DFT results

Formula; Space group; System; Method; Computed band gap [eV]
MnHf3N(1 1 0) surface; Cmcm, orthorhombic; thickness t = 9.3 Å; HISS; 0.00
Ga2TeSe2; P1, triclinic; -; HSE; 2.05
Mg4TeS3O16; P-43m; -; HSE; 5.53
BiYLa2Te2; C2, monoclinic; -; BEEF-vdW; 0.00